HISS predicts that an O vacancy with 2 N in place of 2 O beside it near the interface of orthorhombic HfO2(100) on amorphous SiO2 (in o-HfO2, 0.3 Å away from interface 1) (remark: one site in one model; the defect moves or rebonds away from this site; includes a wider rearrangement of the stack; not checked against measurements) has a passivation reaction energy (negative if exothermic) exchanging atoms with N2 molecules and O2 molecules (Fermi level at mid-gap of orthorhombic HfO2) of 5.89 eV.